DFT results

[harmonic transition-state theory on r²SCAN+rVV10//rev-vdW-DF2] the reaction cyclo[CCH2CH2CHCHCH2CH2CH]* → cyclo[CCH2CH2CHCCH2CH2CH]* + H* on Ir(111) (remark: the same calculation in rev-vdW-DF2 missed its lab check on barriers): log10(kf/s⁻¹) at 200 °C = 13.0, log10(kf/s⁻¹) at 300 °C = 13.1, log10(kf/s⁻¹) at 400 °C = 13.1, common logarithm of the rate constant of the back reaction in s⁻¹ per site, at 300 °C and unit coverages = 6.7
[harmonic transition-state theory on optB88-vdW//rev-vdW-DF2] reaction Nb(CH3NCH2)(N(CH3)2)4* → Nb(N(CH3)2)4* + CH3NCH2* on Si-terminated NbSi2(10-12) (remark: the same calculation in rev-vdW-DF2 missed its lab check on barriers; the barrier may be far too high, as the path may not begin at the reactant's lowest pose): log10(kf/s⁻¹) at 200 °C = 5.1, log10(kf/s⁻¹) at 300 °C = 6.5, log10(kf/s⁻¹) at 400 °C = 7.5, common logarithm of the rate constant of the back reaction in s⁻¹ per site, at 300 °C and unit coverages = -4.1
[harmonic transition-state theory on optB88-vdW//rev-vdW-DF2] hydrogen loss from adsorbed CH3CH2CH2CH3 (CH3CH2CH2CH3* → CH3CH2CH2CH2* + H*) on the Ni/Si-terminated NiSi(010) slab with bulk axes b < a < c (remark: the same calculation in rev-vdW-DF2 missed its lab check on barriers): log10(kf/s⁻¹) at 200 °C = -1.1, log10(kf/s⁻¹) at 300 °C = 1.1, log10(kf/s⁻¹) at 400 °C = 2.6, common logarithm of the rate constant of the back reaction in s⁻¹ per site, at 300 °C and unit coverages = -2.8, log10 of the reactive sticking coefficient at 300 °C = -10.3
[harmonic transition-state theory on RPBE//rev-vdW-DF2] cyclo[CCHCHCHCHCH]* + O* → cyclo[CCCHCHCHCH]* + OH* on Mo(110): log10 of the forward rate constant in s⁻¹ at 200 °C, per site at unit coverages = -2.4, log10 of the forward rate constant in s⁻¹ at 300 °C, per site at unit coverages = 0.4, log10 of the forward rate constant in s⁻¹ at 400 °C, per site at unit coverages = 2.4, common logarithm of the rate constant of the back reaction in s⁻¹ per site, at 300 °C and unit coverages = 2.6
[harmonic transition-state theory on r²SCAN+rVV10//rev-vdW-DF2] the reaction CH4* → CH3* + H* on Si-terminated ZrSi2(021) (axes c < a < b) (remark: the same calculation in rev-vdW-DF2 missed its lab check on barriers): log10(kf/s⁻¹) at 200 °C = -2.2, log10(kf/s⁻¹) at 300 °C = -0.2, log10(kf/s⁻¹) at 400 °C = 1.3, common logarithm of the rate constant of the back reaction in s⁻¹ per site, at 300 °C and unit coverages = -6.3, log10 of the reactive sticking coefficient at 300 °C = -11.5
[harmonic transition-state theory on optB88-vdW//rev-vdW-DF2] surface reaction TiBr3* → TiBr2* + Br* on the Al-terminated γ-TiAl(110) surface (remark: the same calculation in rev-vdW-DF2 missed its lab check on barriers): log10(kf/s⁻¹) at 200 °C = 9.1, log10(kf/s⁻¹) at 300 °C = 9.7, log10(kf/s⁻¹) at 400 °C = 10.1, common logarithm of the rate constant of the back reaction in s⁻¹ per site, at 300 °C and unit coverages = 11.6
[harmonic transition-state theory on optB88-vdW//rev-vdW-DF2] SiClF3(ads) → SiClF2(ads) + F(ads) on Si-terminated CoSi2(111) (remark: the same calculation in rev-vdW-DF2 missed its lab check on barriers): log10(kf/s⁻¹) at 200 °C = 0.6, log10(kf/s⁻¹) at 300 °C = 2.6, log10(kf/s⁻¹) at 400 °C = 4.1, common logarithm of the rate constant of the back reaction in s⁻¹ per site, at 300 °C and unit coverages = -0.6, log10 of the reactive sticking coefficient at 300 °C = -10.3
[harmonic transition-state theory on RPBE//rev-vdW-DF2] CHCHCHCHCH* + O* → CHCHCHCHC* + OH* on W(110): log10 of the forward rate constant in s⁻¹ at 200 °C, per site at unit coverages = 0.6, log10 of the forward rate constant in s⁻¹ at 300 °C, per site at unit coverages = 2.8, log10 of the forward rate constant in s⁻¹ at 400 °C, per site at unit coverages = 4.3, common logarithm of the rate constant of the back reaction in s⁻¹ per site, at 300 °C and unit coverages = 8.2
[harmonic transition-state theory on r²SCAN+rVV10//rev-vdW-DF2] decomposition step of surface-bound cyclic CH2CH2CH2CH2CHCH to cyclic CH2CH2CH2CHCHCH plus adsorbed H on N/Ti-terminated TiN(100) (remark: the same calculation in rev-vdW-DF2 missed its lab check on barriers): log10(kf/s⁻¹) at 200 °C = 0.7, log10(kf/s⁻¹) at 300 °C = 2.7, log10(kf/s⁻¹) at 400 °C = 4.1, common logarithm of the rate constant of the back reaction in s⁻¹ per site, at 300 °C and unit coverages = 5.1, log10 of the reactive sticking coefficient at 300 °C = -7.1
[harmonic transition-state theory on RPBE//rev-vdW-DF2] the reaction Al(CH3CH(CH2)CH3)* + H* → Al* + CH3CH(CH3)CH3* on Al/Co-terminated CoAl(110): log10 of the forward rate constant in s⁻¹ at 200 °C, per site at unit coverages = -8.7, log10 of the forward rate constant in s⁻¹ at 300 °C, per site at unit coverages = -4.9, log10 of the forward rate constant in s⁻¹ at 400 °C, per site at unit coverages = -2.3, common logarithm of the rate constant of the back reaction in s⁻¹ per site, at 300 °C and unit coverages = 4.1
[harmonic transition-state theory on rev-vdW-DF2] reaction Ru(EtCp)(dmpd)* → Ru(CH3C(CH)CHC(CH2)CH3)(EtCp)* + H* on Ru(0001) precovered with 3.8 NH per nm², 1.59 nm² cell, dmpd: 2,4-dimethylpentadienyl (remark: this method missed its lab check on clean surfaces' barriers; may be too fast, as any rise to the separated fragments isn't counted): log10(kf/s⁻¹) at 200 °C = 7.8, log10(kf/s⁻¹) at 300 °C = 8.7, log10(kf/s⁻¹) at 400 °C = 9.3
[harmonic transition-state theory on r²SCAN+rVV10//rev-vdW-DF2] reaction Rh(Me-amd)(CO)* → Rh(CO)* + Me-amd* on Al/Rh-terminated RhAl(110), Me-amd: N,N'-dimethylacetamidinate (remark: the same calculation in rev-vdW-DF2 missed its lab check on barriers): log10(kf/s⁻¹) at 200 °C = 10.1, log10(kf/s⁻¹) at 300 °C = 10.9, log10(kf/s⁻¹) at 400 °C = 11.4, common logarithm of the rate constant of the back reaction in s⁻¹ per site, at 300 °C and unit coverages = 13.1
[harmonic transition-state theory on rev-vdW-DF2] surface reaction SiF2N(CH3)2(a) → N(CH3)2(a) + SiF2(a) over Si-terminated PtSi(011) (axes b < a < c) (remark: this method missed its lab check on barriers): log10(kf/s⁻¹) at 200 °C = 6.7, log10(kf/s⁻¹) at 300 °C = 7.9, log10(kf/s⁻¹) at 400 °C = 8.7, common logarithm of the rate constant of the back reaction in s⁻¹ per site, at 300 °C and unit coverages = 7.8
[harmonic transition-state theory on optB88-vdW//rev-vdW-DF2] the reaction cyclo[C(CCH2)CCHCHCH]* → cyclo[CCCHCHCH]* + CH2C* on Si-terminated NiSi2(111) (remark: the same calculation in rev-vdW-DF2 missed its lab check on barriers): log10(kf/s⁻¹) at 200 °C = -3.4, log10(kf/s⁻¹) at 300 °C = -0.5, log10(kf/s⁻¹) at 400 °C = 1.5, common logarithm of the rate constant of the back reaction in s⁻¹ per site, at 300 °C and unit coverages = 4.5
[harmonic transition-state theory on optB88-vdW//rev-vdW-DF2] H transfer from H2O* to Me-amd* to form HMe-amd* and OH* on Rh(111), HMe-amd: N,N'-dimethylacetamidine, Me-amd: N,N'-dimethylacetamidinate (remark: the same calculation in rev-vdW-DF2 missed its lab check on barriers): log10 of the forward rate constant in s⁻¹ at 200 °C, per site at unit coverages = 8.4, log10 of the forward rate constant in s⁻¹ at 300 °C, per site at unit coverages = 8.6, log10 of the forward rate constant in s⁻¹ at 400 °C, per site at unit coverages = 8.7, common logarithm of the rate constant of the back reaction in s⁻¹ per site, at 300 °C and unit coverages = 12.4
[harmonic transition-state theory on RPBE//rev-vdW-DF2] elementary step H2* + Br* → HBr* + H* on Al3Sc(111) with mixed Al/Sc termination: log10 of the forward rate constant in s⁻¹ at 200 °C, per site at unit coverages = 0.2, log10 of the forward rate constant in s⁻¹ at 300 °C, per site at unit coverages = 2.4, log10 of the forward rate constant in s⁻¹ at 400 °C, per site at unit coverages = 4.0, common logarithm of the rate constant of the back reaction in s⁻¹ per site, at 300 °C and unit coverages = 12.5
[harmonic transition-state theory on RPBE//rev-vdW-DF2] the reaction HN(CH3)2* → N(CH3)2* + H* on Si-terminated tetragonal MoSi2(112): log10(kf/s⁻¹) at 200 °C = 4.0, log10(kf/s⁻¹) at 300 °C = 5.6, log10(kf/s⁻¹) at 400 °C = 6.7, common logarithm of the rate constant of the back reaction in s⁻¹ per site, at 300 °C and unit coverages = -0.3, log10 of the reactive sticking coefficient at 300 °C = -6.2
[harmonic transition-state theory on rev-vdW-DF2] CH3NCH2* → CH3NCH* + H* step on the Ni-terminated δ-Ni2Si(100) slab (axes b < a < c) (remark: this method missed its lab check on barriers): log10(kf/s⁻¹) at 200 °C = 9.4, log10(kf/s⁻¹) at 300 °C = 9.8, log10(kf/s⁻¹) at 400 °C = 10.2, common logarithm of the rate constant of the back reaction in s⁻¹ per site, at 300 °C and unit coverages = 9.2, log10 of the reactive sticking coefficient at 300 °C = 0.0
[harmonic transition-state theory on optB88-vdW//rev-vdW-DF2] the reaction AlH(CH3)2Cl* → Al(CH3)2Cl* + H* on Al/Ni-terminated NiAl(110) (remark: the same calculation in rev-vdW-DF2 missed its lab check on barriers; the saddle is mainly another motion than the bond's breaking): log10(kf/s⁻¹) at 200 °C = 11.7, log10(kf/s⁻¹) at 300 °C = 11.9, log10(kf/s⁻¹) at 400 °C = 12.0, common logarithm of the rate constant of the back reaction in s⁻¹ per site, at 300 °C and unit coverages = 7.4
[harmonic transition-state theory on rev-vdW-DF2] reaction N(CH3)2* + N2H4* → HN(CH3)2* + NH2NH* on N-terminated ε-TaN(10-11) (remark: this method missed its lab check on barriers): log10 of the forward rate constant in s⁻¹ at 200 °C, per site at unit coverages = 10.0, log10 of the forward rate constant in s⁻¹ at 300 °C, per site at unit coverages = 10.4, log10 of the forward rate constant in s⁻¹ at 400 °C, per site at unit coverages = 10.8, common logarithm of the rate constant of the back reaction in s⁻¹ per site, at 300 °C and unit coverages = 5.4
[harmonic transition-state theory on rev-vdW-DF2] CHCHCC* → CHCC* + CH* on Cu(111) (remark: this method missed its lab check on barriers): log10(kf/s⁻¹) at 200 °C = -7.2, log10(kf/s⁻¹) at 300 °C = -3.8, log10(kf/s⁻¹) at 400 °C = -1.3, common logarithm of the rate constant of the back reaction in s⁻¹ per site, at 300 °C and unit coverages = 9.7
[harmonic transition-state theory on optB88-vdW//rev-vdW-DF2] H transfer from adsorbed cyclo[CH2CH2CH2CH2CH2CH2CH2CH] to the Si-terminated IrSi(011) surface (indexed with b < a < c) to form adsorbed cyclo[CH2CH2CH2CH2CH2CH2CHCH] (remark: the same calculation in rev-vdW-DF2 missed its lab check on barriers): log10(kf/s⁻¹) at 200 °C = 3.7, log10(kf/s⁻¹) at 300 °C = 5.4, log10(kf/s⁻¹) at 400 °C = 6.5, common logarithm of the rate constant of the back reaction in s⁻¹ per site, at 300 °C and unit coverages = 7.9
[harmonic transition-state theory on optB88-vdW//rev-vdW-DF2] CHOH(ads) → HCO(ads) + H(ads) on Al-terminated RuAl(100) (remark: the same calculation in rev-vdW-DF2 missed its lab check on barriers): log10(kf/s⁻¹) at 200 °C = 7.4, log10(kf/s⁻¹) at 300 °C = 8.4, log10(kf/s⁻¹) at 400 °C = 9.1, common logarithm of the rate constant of the back reaction in s⁻¹ per site, at 300 °C and unit coverages = -1.4
[harmonic transition-state theory on optB88-vdW//rev-vdW-DF2] CH3CH(CH3)OH* → CH3C(CH3)OH* + H* on Co(0001) (remark: the same calculation in rev-vdW-DF2 missed its lab check on barriers): log10(kf/s⁻¹) at 200 °C = 2.8, log10(kf/s⁻¹) at 300 °C = 4.5, log10(kf/s⁻¹) at 400 °C = 5.7, common logarithm of the rate constant of the back reaction in s⁻¹ per site, at 300 °C and unit coverages = 7.1, log10 of the reactive sticking coefficient at 300 °C = -5.6
[harmonic transition-state theory on RPBE//rev-vdW-DF2] scission of chemisorbed CCCCC into adsorbed CCC and adsorbed C2 on CsCl-type RuSi(110) with Ru/Si termination (remark: the surface itself rearranges): log10(kf/s⁻¹) at 200 °C = -6.4, log10(kf/s⁻¹) at 300 °C = -3.1, log10(kf/s⁻¹) at 400 °C = -0.9, common logarithm of the rate constant of the back reaction in s⁻¹ per site, at 300 °C and unit coverages = 1.7
[harmonic transition-state theory on rev-vdW-DF2] the reaction Al(N(CH3)2)3* + Ti(N(CH3)2)2Cl2* → Al(N(CH3)2)3Cl* + Ti(N(CH3)2)2Cl* on Al-terminated Al3Ti(110) (remark: this method missed its lab check on barriers; close to its periodic image, so may depend on the cell's size; a much lower path may exist): log10 of the forward rate constant in s⁻¹ at 200 °C, per site at unit coverages = -1.5, log10 of the forward rate constant in s⁻¹ at 300 °C, per site at unit coverages = 1.2, log10 of the forward rate constant in s⁻¹ at 400 °C, per site at unit coverages = 3.1, common logarithm of the rate constant of the back reaction in s⁻¹ per site, at 300 °C and unit coverages = 3.5
[harmonic transition-state theory on RPBE//rev-vdW-DF2] SiHBr3(ads) → SiHBr2(ads) + Br(ads) on Si-terminated Mo3Si(110) (remark: it probably has a faster way to split; DFT didn't follow the whole path; the reactant is unbound in this method, so this means little): log10(kf/s⁻¹) at 200 °C = 13.0, log10(kf/s⁻¹) at 300 °C = 13.1, log10(kf/s⁻¹) at 400 °C = 13.0
[harmonic transition-state theory on r²SCAN+rVV10//rev-vdW-DF2] the reaction Mo(NH2)F5* → Mo(HF)(NH)F4* on Mo/N-terminated β-Mo2N(001) (remark: the same calculation in rev-vdW-DF2 missed its lab check on barriers; may include the slab's own magnetism; only an estimate, as no saddle converged; further bonds break past the saddle): log10(kf/s⁻¹) at 200 °C = -2.2, log10(kf/s⁻¹) at 300 °C = 0.7, log10(kf/s⁻¹) at 400 °C = 2.7
[harmonic transition-state theory on r²SCAN+rVV10//rev-vdW-DF2] SiH2F(ads) → SiH2(ads) + F(ads) on Si-terminated Mo5Si3(110) (remark: the same calculation in rev-vdW-DF2 missed its lab check on barriers): log10(kf/s⁻¹) at 200 °C = -0.2, log10(kf/s⁻¹) at 300 °C = 2.0, log10(kf/s⁻¹) at 400 °C = 3.6, common logarithm of the rate constant of the back reaction in s⁻¹ per site, at 300 °C and unit coverages = 6.9
[harmonic transition-state theory on RPBE//rev-vdW-DF2] reaction Ti(CH3)Cp2* → Ti(CH3)(Cp)* + (Cp)* on Si-terminated C54-TiSi2(111) (remark: a much lower path may exist; DFT didn't follow the whole path): log10(kf/s⁻¹) at 200 °C = -2.0, log10(kf/s⁻¹) at 300 °C = 0.6, log10(kf/s⁻¹) at 400 °C = 2.5
[harmonic transition-state theory on r²SCAN+rVV10//rev-vdW-DF2] CH2NH* → CH2N* + H* step on the Si-terminated RhSi(011) slab (MnP prototype, axes b < a < c) (remark: the same calculation in rev-vdW-DF2 missed its lab check on barriers): log10(kf/s⁻¹) at 200 °C = 4.0, log10(kf/s⁻¹) at 300 °C = 5.9, log10(kf/s⁻¹) at 400 °C = 7.2, common logarithm of the rate constant of the back reaction in s⁻¹ per site, at 300 °C and unit coverages = 6.4, log10 of the reactive sticking coefficient at 300 °C = 0.0
[harmonic transition-state theory on RPBE//rev-vdW-DF2] dissociation of adsorbed Al(CH3)2I into adsorbed Al(CH3)I and CH3 on the Al-terminated Al3Ta(110) surface (remark: no saddle was found on the path): log10(kf/s⁻¹) at 200 °C = 13.0, log10(kf/s⁻¹) at 300 °C = 13.1, log10(kf/s⁻¹) at 400 °C = 13.1, common logarithm of the rate constant of the back reaction in s⁻¹ per site, at 300 °C and unit coverages = 12.3, log10 of the reactive sticking coefficient at 300 °C = -0.2